Simulation summary

| Compound | Symmetry | Case | Theory | Result |
|---|---|---|---|---|
| Ge3TeSe2 | Pnma | (101) surface | r2SCAN | γ_surf 0.2 J/m2 |
| Na2HfO3 | C2/m | - | r2SCAN+rVV10 | G-modulus 65 GPa; elastic modulus 160 GPa |
| IrCu2Zn5 | P4/mmm | (111) surface | r2SCAN | electron work function 4.5 eV |
| NaTaO2(SO4) | I4/mcm, no. 140 | - | r2SCAN | cell volume per atom 13 Å^3/atom |